Simulation summary

1. Mg3CuZn2CdSi2 (space group Amm2): PET-MAD-S 1.6 (machine-learned potential) formation enthalpy -0.05 eV/atom
2. MgAg2SnSe4 (space group I-42m), -0.75% isotropic strain within the (110) plane: PET-OMAD-S (machine-learned potential) average volume per atom 26.5 Å³/atom
3. C6H2B2Cl2O4 (space group P-1): r2SCAN+D3(BJ) formation enthalpy -0.86 eV/atom
4. PdGe2 (space group Cmce): PBEsol formation enthalpy -0.29 eV/atom